Q: What does AK13 give for the Re_{Bi} defect (site 1 of 2) in SrBi2O4 (#12) (1-in-8 replacement)?
A: The theoretical largest eigenvalue gap in the neighborhood of the Fermi level is 1.613 eV and the theoretical E_gap (HOMO-LUMO) is 0.786 eV.

Task: estimate the HSE06 hybrid DFT result for BaGaGeSb3 (#11).
Answer: electronic density of states near the Fermi level (within about 0.4 eV) 0.123 states/eV per atom

Q: What does HISS give for the (0001) surface of Pd2SnSe3 (P-3m1) (10.0 Å film)?
A: The electronic density of states near the Fermi level (within about 0.2 eV) is 0.482 states/eV per atom.

Task: estimate the optB88-vdW result for a sheet of Ge2SnF8 (C2/m) (2 layers).
Answer: electron affinity (EA) 3.80 eV